DFT results

Within GGA-PBEsol, a (11-20) film of RhPd (about 10 Å thick) is found to have an electron work function of 4.91 eV. Within GGA-PBEsol, Ti_Cu in copper indium ditelluride [I-42d] (substituted fraction x = 1/8) (remark: doubtful: the moment doesn't fit the electron count, so bands are partly filled on this k-mesh) is found to have a M_tot per cell of 2.185 μB and a largest on-site spin moment of 1.215 μB. Within r²SCAN, MgCdHg3Te5(0 1 0) surface [Imm2] (slab thickness = 6.9 Å) is found to have an ionization potential of 5.15 eV. LiUN2(0 0 1) surface [I41/amd] (slab thickness = 11.0 Å) was studied in PBEsol+SOC, where its γ_surf equals 0.88 J m-2. In3P2As(1 0 0) surface [Pmn21] (slab thickness = 8.4 Å) was studied in TASK, where its EA equals 3.30 eV. Within GGA-PBEsol, a (110) surface slab of CoPt5 (~8 Å thick ({100} of the parent cubic lattice)) is found to have a density of states within about 0.2 eV of the Fermi energy of 1.350 states/eV per atom, a spin polarization ratio near the Fermi energy of -12.67 % and a largest on-site spin moment of 2.080 μB. Within GGA-PBEsol, the (100) surface of La2Zn2In [P4/mbm] (14.4 Å film) is found to have a computed Eg of 0.00 eV. Within GGA-PBEsol, ScFe4Si2(0 0 1) surface [P42/mnm] (slab thickness = 9.3 Å) is found to have a total magnetic moment per atom of 0.80 μ_B/atom. Neutral V_C (site 1 of 2) in Ti5C4O [R-3m] (supercell of 40 atoms) was studied in GGA-PBEsol, where its density of states within about 0.4 eV of the Fermi energy equals 0.340 states/eV per atom. CsBC4N4 [C2/c] was studied in DFT-LDA, where its computed max. energy gap near EF equals 6.446 eV and its computed electronic gap between occupied and empty levels equals 6.446 eV. Within HSE, Y3PtZn3Si2(10-10) surface [P-62m] (slab thickness = 5.9 Å) (remark: doubtful) is found to have a density of states within about 0.2 eV of the Fermi energy of 0.288 states/eV per atom. Within HSE, Mo substituting for Au in Nb3Au2 [I4/mmm] (1 in 10) is found to have a substitution energy E_sub of 1.54 eV. Within PET-OMat-S (machine-learned potential), Ba8CuGa2 [C2/m] is found to have a compression modulus of 13 GPa. Within r²SCAN, Cr3Pd [Pm-3n] is found to have a mean atomic volume of 12.3 Å^3/atom. Within DFT-LDA, Pd8Sn3 [C2/m] (remark: doubtful: it includes the strain energy of another functional's geometry) is found to have a ΔHf of -0.47 eV per atom. Within PET-OMat-S (machine-learned potential), Hf8Al(0 0 1) surface [I4/mmm] (slab thickness = 6.4 Å) is found to have a γ_surf of 1.62 J m-2. AuAg2 [Fddd] was studied in TM, where its density of states within about 0.4 eV of the Fermi energy equals 0.291 states/eV per atom. Neutral In_Te (next to 2 Bi and 4 In) in In3BiTe4 [I4/mmm] (32 atoms per supercell, pure elements as reference) was studied in MACE-MPA-0 (machine-learned potential), where its energy of formation equals 0.67 eV. Within HSEsol, Ag2CuSnSe4(1 0 0) surface [I-4] (slab thickness = 11.7 Å) (remark: doubtful: it includes the strain energy of another functional's geometry) is found to have a γ_surf of 0.47 J m-2. Within r²SCAN, neutral O_i in Ti2InGa [P4/mmm] (32 atoms per supercell, pure elements as reference) is found to have an energy of formation of -3.10 eV. Within PBEsol+DMFT, Te substituting for S (next to 1 Ta and 2 V) in Ta2WVS8 [Pmm2] (1 in 16) is found to have a largest screened d-shell local moment in the paramagnetic phase of 0.874 μB and a maximum short-time (τ = 0) d-shell moment of 1.964 μB. Within HSE12s, vanadium substituting for Mn in manganese aluminum [Pm-3m] (substituted fraction x = 1/16) is found to have a density of states within about 0.4 eV of the Fermi energy of 0.308 states/eV per atom, a spin polarization ratio near the Fermi energy of -23.34 %, a M_tot per cell of 61.47 μB and a largest on-site spin moment of 4.226 μB. IrCo2Ag [R-3m] was studied in r²SCAN, where its lowest zone-centre optic mode frequency (negative when imaginary) equals 36.84 cm⁻¹. Ta2Te8ICl [P1] was studied in rev-vdW-DF2, where its ΔHf equals -0.36 eV per atom. Within r2SCAN+rVV10, a sheet of 1T-CrTe2 [P-3m1] (1 layer) is found to have a computed Eg of 0.00 eV. Within GGA-PBEsol, a (10-10) surface slab of BaSr (film thickness ~11 Å) is found to have a lattice parameter a of 4.252 Å, a length of lattice vector b of 14.03 Å, a mean NN distance of 4.164 Å and a z_max − z_min of the atomic positions of 8.563 Å. Within GGA-PBEsol, Mo substituting for Nb (next to 12 Co, 1 Nb and 3 Pt) in Nb3Co8Pt [P3m1] (1 in 9) (remark: not the ground state) is found to have a density of states within about 0.4 eV of the Fermi energy of 1.315 states/eV per atom, a spin polarization ratio near the Fermi energy of -6.96 %, a M_tot per cell of 5.678 μB and a largest on-site spin moment of 0.722 μB. Within r²SCAN, Si_C in TiTaC2 [I41/amd] (substituted fraction x = 1/16) is found to have a substitution energy E_sub of 4.00 eV. Within vdW-DF3-opt2, In5N2P2Sb [I-4m2] (remark: doubtful) is found to have a density of states within about 0.2 eV of the Fermi energy of 0.150 states/eV per atom. Within GGA-PBEsol, Rh3Sn(10-10) surface [P63/mmc] (slab thickness = 9.6 Å) is found to have an electron work function of 4.71 eV. Within GGA-PBEsol, MnCuIn2 [P4/mmm] is found to have a total magnetic moment per atom of 0.73 μ_B/atom. Tl substituting for Al in Sr2Al3Sn [R-3m] (1 in 12) was studied in MS1, where its density of states within about 0.4 eV of the Fermi energy equals 0.400 states/eV per atom.